Simulation summary

Formula; Space group; System; Method; Result
Al2CoSn; P63/mmc; -; r2SCAN; mean atomic volume 15.8 A^3/atom
Sr2CaAl7; P-4m2; -; HSE06; enthalpy of formation -0.19 eV per atom
HfNi4Au; F-43m; -; SevenNet-l3i5 (machine-learned potential); mean atomic volume 13.2 A^3/atom
Sc3Cu4; I4/mmm; +0.8% (001) biaxial strain; HISS; calculated band gap 0.00 eV